{"compound": "Mn_2 on clean InP(110)", "method": "r²SCAN+rVV10", "remark": "this method missed its lab check; reactions weren't searched for, so a lower one may exist", "energy of the surface-bond-breaking configuration relative to the lowest-energy intact configuration [eV]": -0.45}
{"compound": "4-atom Sn cluster on clean TiSi2(001) in the C54 structure", "method": "r²SCAN+rVV10", "remark": "the thin slab distorts; the surface is metastable, as it has a lower form; this method missed its lab check; reactions weren't searched for, so a lower one may exist", "energy of the surface-bond-breaking configuration relative to the lowest-energy intact configuration [eV]": -0.02}